First-principles data

Calculations on orthorhombic ZrGeO₄ (space group Pmn2₁, #31) (ε_biax = -1.5% in the (100) plane) with PET-OMAD-S (machine-learned potential) yield a strain energy per atom of 5.553 meV atom⁻¹ and a mean biaxial stress (tension positive) of -5.449 GPa.
Calculations on rhombohedral Bi₄S₃Te₃ (space group R3m, #160) (uniaxially strained by +1% along [11̄00]) with LDA (remark: doubtful: the gap is so narrow that the bands may be inverted) yield a direction-averaged hole mass mh (harmonic mean) of 0.323 m_e.